DFT results

1. monoclinic MgNa2Si5O12 (P2/c), sodium monovacancy, at (0, 0.05, 0.25) on a 2e lattice site: HSE (remark: further charges may be stable) E(-/0) - E_VBM 0.94 eV, E_CBM - E(-/0) 6.07 eV
2. zincblende MgSe (F-43m), lithium-for-magnesium substitution: r2SCAN+rVV10 with HSE06 band edges (remark: further charges may be stable) E(-/0) - E_VBM 1.25 eV, E_CBM - E(-/0) 2.41 eV
3. cubic CoBiSe (P2_13), hydrogen interstitial defect: r2SCAN with HSE06 band edges E(0/+) - E_VBM 0.79 eV, E_CBM - E(0/+) 0.03 eV
4. BaGeSi3O9 (P-6c2), Sb on Ge's site: DD-RSH-CAM E(-/+) - E_VBM 6.68 eV, E_CBM - E(-/+) 1.76 eV
5. tetragonal Zn2OS (I-42d), fluorine-for-oxygen substitution: HSE E(0/+) - E_VBM 2.53 eV, E_CBM - E(0/+) 0.03 eV
6. Bi3InO6 (R-3), O vacancy, site 18f at 0.06 0.2 0.39: HSE (remark: further charges may be stable) E(0/2+) - E_VBM 2.02 eV, E_CBM - E(0/2+) 1.37 eV
7. triclinic Nb2Li8O9 (P-1), tungsten-for-niobium substitution, Wyckoff position 2i (0.24, 0.13, 0.64): HSE E(0/+) - E_VBM 3.99 eV, E_CBM - E(0/+) 0.95 eV
8. Al2GeO4F2 (Pnma), F vacancy: HSE (remark: further charges may be stable) E(0/+) - E_VBM 5.48 eV, E_CBM - E(0/+) 0.99 eV, E(-/0) - E_VBM 5.71 eV, E_CBM - E(-/0) 0.76 eV
9. alpha-Bi2O5Se (Aem2), oxygen monovacancy, site 4a: 0 0 0.25: DD-RSH-CAM (remark: further charges may be stable) E(0/2+) - E_VBM 3.24 eV, E_CBM - E(0/2+) 1.64 eV
10. tetragonal AgKO (I4/mmm), neodymium-for-silver substitution: r2SCAN with HSE06 band edges (remark: further charges may be stable; 4f levels left out) E(+/2+) - E_VBM 1.58 eV, E_CBM - E(+/2+) 1.36 eV, E(0/+) - E_VBM 2.35 eV, E_CBM - E(0/+) 0.59 eV
11. HfZrO4 (Pc), Ga on Hf's site, an ordered alloy: HSE (remark: the host may rearrange around Ga_Hf(+1)) E(0/+) - E_VBM 0.55 eV, E_CBM - E(0/+) 5.04 eV
12. SrCaSe2 (P4/nmm), interstitial Ca: r2SCAN+rVV10 with HSE06 band edges (remark: further charges may be stable) E(+/2+) - E_VBM 2.93 eV, E_CBM - E(+/2+) 0.06 eV
13. θ-Al2O3 (C2/m), magnesium-for-aluminum substitution neighboring an aluminum monovacancy: PBE0 (remark: Mg_Al–v_Al(-3) may not be converged; Mg_Al–v_Al(-4) may not be converged; Mg_Al–v_Al can rearrange into a lower defect) E(4-/3-) - E_VBM 3.17 eV
14. celsian-type Al2BaGe2O8, gallium-for-germanium substitution, 8f site at (0.14, 0.07, 0.89): HSE E(0/+) - E_VBM 1.20 eV, E_CBM - E(0/+) 4.73 eV, E(-/0) - E_VBM 1.47 eV, E_CBM - E(-/0) 4.46 eV
15. tetragonal MoMgSr2O6 (I4/m), magnesium on the molybdenum site: HSE E(-/+) - E_VBM 1.25 eV, E_CBM - E(-/+) 2.29 eV, E(3-/-) - E_VBM 1.53 eV, E_CBM - E(3-/-) 2.01 eV, E(4-/3-) - E_VBM 2.03 eV, E_CBM - E(4-/3-) 1.51 eV
16. rhombohedral PdZnF6 (R-3), palladium on the zinc site: HSE (remark: further charges may be stable) E(+/2+) - E_VBM 0.50 eV, E_CBM - E(+/2+) 3.37 eV, E(0/+) - E_VBM 1.72 eV, E_CBM - E(0/+) 2.14 eV
17. orthorhombic CsAsSe2 (Pbca), tin-for-arsenic substitution: r2SCAN+rVV10 with HSE06 band edges (remark: further charges may be stable) E(-/0) - E_VBM 0.85 eV, E_CBM - E(-/0) 1.15 eV
18. wurtzite ZnO, tin-for-zinc substitution: r²SCAN E(+/2+) - E_VBM 1.24 eV
19. monoclinic SnZnLi2Se4 (Pc), copper-for-zinc substitution: r2SCAN with HSE06 band edges E(0/+) - E_VBM 0.21 eV, E_CBM - E(0/+) 2.37 eV, E(-/0) - E_VBM 1.14 eV, E_CBM - E(-/0) 1.44 eV
20. α-SnS (Pnma), tin self-interstitial: r2SCAN+rVV10 with HSE06 band edges E(2-/0) - E_VBM 1.13 eV, E_CBM - E(2-/0) 0.05 eV
21. zincblende Ge0.5Si0.5, nickel-for-germanium substitution: r2SCAN with HSE06 band edges (remark: further charges may be stable) E(-/0) - E_VBM 0.54 eV, E_CBM - E(-/0) 0.56 eV, E(2-/-) - E_VBM 0.89 eV, E_CBM - E(2-/-) 0.21 eV
22. cubic K2CsSb, strontium-for-potassium substitution: HSE (remark: further charges may be stable) E(0/+) - E_VBM 1.76 eV, E_CBM - E(0/+) 0.01 eV
23. InSiSe3 (C2/m), interstitial H: r2SCAN+rVV10 with HSE06 band edges E(-/+) - E_VBM 0.65 eV, E_CBM - E(-/+) 0.61 eV
24. tetragonal SiSe2 (I-42d), silicon monovacancy: HSE (remark: further charges may be stable) E(2-/0) - E_VBM 2.07 eV, E_CBM - E(2-/0) 1.21 eV, E(4-/2-) - E_VBM 3.08 eV, E_CBM - E(4-/2-) 0.20 eV